MgZnO2 (space group Pmc2_1, orthorhombic), Mn_Zn defect, chemically ordered alloy
functional: HSE
remark: this method missed its lab check
max. stable charge state q: 2 e
lowest stable charge state: 0.00 e

clean InN(11-20), reaction Ga(CH3)3(g) → Ga(CH3)2* + CH3* (dissociative adsorption; Ga(CH3)2 goes to the N atom and CH3 to the In atom) at two bonded surface atoms (bare In and bare N), 1.40 nm² cell
functional: r2SCAN+rVV10
remark: not checked against measurements
adsorption energy before reaction (negative if bound): -1.99 eV
reaction energy relative to the separated reactants: -2.19 eV

amorphous hydrogenated silicon carbide (a-SiC:H) containing 42 at.% hydrogen (Si40C44H60 model), reaction Si-C + H2S → Si-SH + H-C of one molecule with one Si-C bond, at one 1.89 Å bond picked for a low product, with the attacked Si bonded to 4 C, and the leaving C to 1 H and 3 Si at angles of 84°, 113° and 116° to the bond, in the product
functional: r2SCAN+rVV10
remark: the glass is a bond-switching model
distance of the departing carbon atom from the attacked silicon atom: 3.45 Å
separation between the Si under attack and the incoming molecule's S: 2.18 Å
r(S_mol···H_transferred): 2.61 Å
interatomic distance between the departing C and the migrating H: 1.09 Å

diamond cubic Si (space group Fd-3m), S on Si's site next to interstitial F, net spin 0 μB at charge +1 and 1 μB at charge 0
functional: HISS
remark: it has rearranged away from the named sites; such values missed their lab check
free-to-bound emission linewidth at 0 K (hole capture in charge state 0): 0.06 eV

aluminium nitride, B_Al-C_N, charge 0, spin 1/2, about C1 symmetry, nucleus: N with 4 Al at 1.89 to 1.91 Å, 3.03 Å from the atom with the most spin
functional: HSE
l = 1 component of the spin population in the atom's PAW sphere: 0.036 electrons

monoclinic HfO2 (space group P21/c), N on O's site, threefold O site, charge +4, 1 unpaired electron, N relaxed off the site, like an interstitial beside a vacancy, no free-carrier scattering, 1e20 defects/cm³, averaged over directions
functional: HSE06 (partly with r2SCAN force constants) + T-matrix and Boltzmann transport
remark: the same calculation in r2SCAN missed its lab check on dopants that give free carriers; the defect's scattering is probably a little low; leaves out scattering by the defect's spin or reorientation; the host's anharmonic force constants fit less well than usual
phononic thermal conductivity k_ph at 200 K: 13.3 W/m·K
phononic thermal conductivity k_ph at 400 K: 7.53 W/m·K
phononic thermal conductivity k_ph at 600 K: 5.46 W/m·K

alpha-aluminum(III) oxide, Cl_O-Y_Al, charge-state-specific ground-state geometry
functional: HSE
remark: the supercell may bias an open shell's anisotropy; not checked against measurements
change in formation energy per unit tensile biaxial strain in the (001) plane for charge state +2 with the Fermi level at the valence band maximum: -538 meV/%
dE_f/dε for uniaxial stress ∥ [100] (ε > 0 in tension, q = +2, E_F = E_VBM, min. over orientations): -214 meV/%
maximum strain derivative of the defect formation energy over orientations, uniaxial tension along [100], charge state +2, Fermi level at the VBM: -139 meV/%

P substituting for Sc at the coincidence interface of Al3Sc(111) with N-terminated wurtzite AlN(000-1), A = 1.16 nm² per solute, coincidence lattice of 4:13 surface meshes, azimuthal rotation 13.9°, AlN strained by 3.2% and 3.2%
functional: r²SCAN
remark: not checked against measurements; an idealized interface, with no sites tried inside the AlN; the solute relaxes over 1 Å off that site
E_seg at the most stable segregation site, relative to a substitutional site in bulk Al3Sc (negative if bound): -1.87 eV

ligand redistribution Ta(CH3)3Cl2(g) + GeH4(g) → TaH(CH3)2Cl2(g) + GeH3CH3(g)
functional: transition-state theory with Eckart tunneling on PW6B95-D3(BJ)//ωB97X-D3(BJ)
remark: not checked against measurements
log10 k at 100 °C (high-pressure limit, k in cm³ molecule⁻¹ s⁻¹): -34.3
log10 k at 200 °C (high-pressure limit, k in cm³ molecule⁻¹ s⁻¹): -30.1
log10 k at 300 °C (high-pressure limit, k in cm³ molecule⁻¹ s⁻¹): -27.3
log10 k at 400 °C (high-pressure limit, k in cm³ molecule⁻¹ s⁻¹): -25.3

zircon (ZrSiO4), F_O-N_O, charge -1, spin 1/2, about Cs symmetry, nucleus: Zr with 7 O at 2.15 to 2.32 Å and 1 F at 2.26 Å, with the most spin
functional: DD-PBE0 on HSE06 geometries
remark: not checked against measurements; this charge is never the stable one
e²qQ/h (⁹¹Zr): -49.2 MHz

the reaction cyclo[CH(SiCl3)CHCHCHCH]* → cyclo[CH(SiCl2)CHCHCHCH]* + Cl* on Mo/Si-terminated tetragonal MoSi2(110)
functional: r2SCAN+rVV10//rev-vdW-DF2
remark: not checked against measurements
reaction energy with each species adsorbed separately: -1.35 eV

H-covered In0.5Ga0.5P(001) (2×2), band of the P-Zn stretch of Zn bonded to C and P (mixed with the motion of the slab's own bonds; one mode per cell) at the reacting site after the step Zn(CH3)2(g) + H* → ZnCH3* + CH4(g) (at a surface P atom; with one H on each dimer), lateral cell size 1.3 nm²
functional: GGA-PBEsol
remark: not checked against measurements; the product may have lower forms; rough, from few k-points
infrared intensity per cell, sum of the two in-plane polarizations: 56 km/mol

β-trisilicon tetranitride, Hf_Si-V_N, 3-fold Si-coordinated N site, mean distance 1.74 Å, total magnetic moment 0 μB for q = -1 and 1 μB for q = -2, metastable configuration for q = -1
functional: r²SCAN
remark: this method missed its lab check
(-/2-) thermodynamic transition level above the valence band edge: 3.91 eV
(-/2-) thermodynamic transition level below the conduction band edge: 1.08 eV

aqueous oxidation of the Si-Si bond of SiH3-SiH3 (a cluster model of silicon) by H2O2 with HCl, multi-step oxidation pathway, 3 extra explicit waters, 1 mol L⁻¹ pre-associated etchant
functional: LC-ωPBE-D3(BJ)/SMD//B3LYP-D4
remark: this method missed its lab check
ΔG_RC relative to isolated reactants (T = 25 °C): 32.7 kJ/mol
G_rel of the intermediate (adduct, 25 °C, separated reactants as reference): 138.5 kJ/mol
relative free energy of the product complex (PC) at 25 °C, with the sum of the isolated reactants set to zero: -469.4 kJ/mol

amorphous mixed oxide of indium, gallium and zinc in the atomic proportions 2:1:2, H atom (neighbours Zn at 1.70 Å (which has 3 O), Zn at 1.71 Å (3 O); nearest O at 2.62 and 2.65 Å) at an O vacancy with one H 2.3 Å away (charge -1; as H on metal; the missing O was bonded to 2 In and 1 Zn; the metals nearest to the vacant site are In at 1.6 Å, In at 1.8 Å, Zn at 2.3 Å, Zn at 2.8 Å and Zn at 3.3 Å)
functional: r²SCAN
remark: such values missed their lab check, which had only other elements; a learned potential made the glass; metals trap two of the electrons, and in HSE06 such forms are almost never as stable as charge +1
²H quadrupole coupling constant C_Q: 0.051 MHz
quadrupolar asymmetry parameter η_Q: 0.58

amorphous mixed oxide of indium, gallium and zinc in the atomic proportions 2:1:1, In atom (bonded to 6 O; 3.38 Å from the defect) at an O vacancy (charge +2; the missing O was bonded to 2 In and 1 Ga; nearest metals In at 2.0 Å, In at 2.3 Å, Ga at 2.5 Å, In at 3.1 Å and In at 3.4 Å)
functional: r²SCAN
remark: such values missed their lab check, which had only other elements; a learned potential made the glass; includes a lasting rearrangement of the glass
C_Q(¹¹⁵In): 174 MHz
quadrupolar asymmetry parameter η_Q: 0.83

elemental rhodium (space group Fm-3m, cubic), [1-12]-oriented step edge on the (110) face, 10-fold coordinated Rh atom (neighbors within 3.20 Å) on the stepped (5 3 -1) surface with 4.4 Å wide terraces and unreconstructed single-layer steps
functional: GGA-PBEsol
z − z_bulk (z along the outward normal of the vicinal surface): 0.02 Å
mean signed deviation of bond lengths from their bulk values: -0.4 %
occupied d-band center relative to the Fermi level: -2.74 eV

ZnCl⁺ + OAc + 2e⁻ channel in electron ionization of gas-phase ZnCl(OAc)
functional: CCSD(T)//ωB97X-D3(BJ)
remark: not checked against measurements
thermodynamic threshold energy at 0 K: 13.51 eV

amorphous mixed oxide of indium, gallium and zinc in the atomic proportions 1:4:1, O atom (neighbours Ga at 1.87 Å (which has 4 O), Ga at 1.87 Å (4 O), Ga at 1.88 Å (5 O); 3.82 Å from the defect) at an O vacancy holding one H (charge +1; as H on metal; the missing O was bonded to 1 In and 2 Ga; nearest metals Ga at 2.0 Å, In at 2.1 Å, Ga at 2.2 Å, Ga at 3.1 Å and In at 3.6 Å)
functional: r²SCAN
remark: such values missed their lab check; a learned potential made the glass
electric quadrupole coupling constant C_Q of the O-17 nucleus: 6.15 MHz
quadrupolar asymmetry parameter η_Q: 0.23

ZrO2(-111) (monoclinic phase, bare surface), etch step *OH + *OH → *O + H2O(g) (H2O forming from OH and a neighbouring OH; once the site has reacted with 2 HCl), lateral cell area of 1.33 nm²
functional: RPBE//r2SCAN+rVV10
remark: not checked against measurements; a better way to the gas may need less
energy change on desorption of the gaseous product: 1.14 eV

reaction of GeCl2(NH2)2 with NH3 to form GeCl(NH2)3 and HCl in the gas phase
functional: transition-state theory with Eckart tunneling on CCSD(T)//ωB97X-D3(BJ)
remark: the same calculation in ωB97M-V missed its lab check on rates; its basis overbinds saddles with such heavy atoms, so the barrier is probably too low
log10 k at 100 °C (high-pressure limit, k in cm³ molecule⁻¹ s⁻¹): -17.6
log10 k at 200 °C (high-pressure limit, k in cm³ molecule⁻¹ s⁻¹): -16.8
log10 k at 300 °C (high-pressure limit, k in cm³ molecule⁻¹ s⁻¹): -16.3
log10 k at 400 °C (high-pressure limit, k in cm³ molecule⁻¹ s⁻¹): -15.9

gaseous SnCl3(acac), name: (acetylacetonato)trichlorotin
functional: G0W0@ωB97X-D3(BJ)//ωB97X-D3(BJ)
IE of occupied level 1, numbered from the top with degenerate levels merged: 9.9 eV

aqueous [MoO(HPO4)(H2O)4], distorted octahedral, singlet, ligand bound by 1 phosphoryl O, protonated at phosphoryl O; ligand, in any protonation state: phosphate
functional: B3LYP-D4/C-PCM with no outer waters
highest vibrational wavenumber in the harmonic approximation: 3804 cm^-1

amorphous InZnO_x (In/Zn = 5/1), H atom (neighbours Zn at 1.89 Å (which has 4 O), In at 1.94 Å (5 O), In at 2.06 Å (6 O), In at 2.26 Å (5 O); nearest O at 2.43 and 2.45 Å) at an O vacancy holding one H (charge +1; as H on metal; the missing O was bonded to 3 In and 1 Zn; nearest metals In at 1.8 Å, In at 2.0 Å, Zn at 2.2 Å, In at 2.4 Å and In at 3.4 Å)
functional: LAK on r2SCAN geometries
remark: such values missed their lab check, which had only other elements; a learned potential made the glass; includes a lasting rearrangement of the glass; the sign means little, as η is near 1
²H quadrupole coupling constant C_Q: 0.014 MHz
quadrupolar asymmetry parameter η_Q: 0.98